* wurtzite-structure GaN with 33.3% of its cation sites occupied by In, stress-free, one quasi-random Ga32In16N48 cell: r²SCAN+rVV10 volume per cation 25.15 Å3, ratio of the c to the a lattice parameter 1.623, u_avg (wurtzite internal parameter) 0.3776